Computed values

| Crystal | System | Functional | Remark | Average initial-state O 1s core-level binding energy shift relative to the same atoms in the defect-free structure [eV] |
|---|---|---|---|---|
| amorphous indium gallium zinc oxide with an atomic ratio of In:Ga:Zn = 1:4:1 | 15 O atoms (those within 4 Å of the defect) at an O vacancy holding one H (charge -1; as H on metal; the missing O was bonded to 1 In, 1 Ga and 1 Zn; nearest metals Zn at 2.2 Å, Ga at 2.2 Å, In at 2.5 Å, Ga at 2.8 Å and Zn at 3.1 Å) | DFT-r2SCAN | not checked against measurements; a learned potential made the glass; it may ionize in a larger cell; metals trap two of the electrons, and in HSE06 such forms are almost never as stable as charge +1; without the cell's charged background, about 0.2 eV higher per unit of positive charge | 0.01 |
| amorphous indium zinc oxide with an atomic In:Zn ratio of 1:1 | 13 O atoms (those within 4 Å of the defect) at an O vacancy (charge 0; the missing O was bonded to 1 In and 3 Zn; nearest metals In at 1.5 Å, Zn at 1.9 Å, Zn at 2.2 Å, Zn at 2.9 Å and Zn at 3.3 Å) | DFT-r2SCAN | not checked against measurements; a learned potential made the glass | -0.05 |